Computed values

Hf24.8Ba6.4Ti4.3O64.5 glass / r2SCAN+rVV10 (remark: a learned potential made the glass) / mass density: 7.839 g/cm^3 / modulus of elasticity in tension: 103 GPa / cation coordination number (mean): 6.44 / bond length (mean): 2.249 angstrom / E_form: -3.63 eV/atom
Ca16.6Al15.8Si9.1O58.5 glass / r2SCAN meta-GGA (remark: a learned potential made the glass) / static dielectric constant: 9.45
Sn14.7Zn13.1Ga11.9O60.3 glass / r2SCAN meta-GGA (remark: a learned potential made the glass) / static dielectric constant: 14.0
Ge20.2Hf8.4Ti3Bi2O66.3 glass / r2SCAN with HSE06's shift (remark: a learned potential made the glass) / theoretical Tauc gap energy ET: 4.60 eV / n(633 nm): 1.910